Calculated properties

tetragonal ZnBe4Se5 (space group I-4m2), (101) surface plane
functional: r²SCAN
surface energy: 0.63 J/m2